Ni at the Σ11 (113)[1-10] symmetric tilt grain boundary in bcc Mo, one solute atom per 0.99 nm² by RPBE (remark: the same calculation in r2SCAN missed its lab check) => min E_seg vs. substitutional solute in bulk Mo (E_seg < 0: segregation favored) -1.29 eV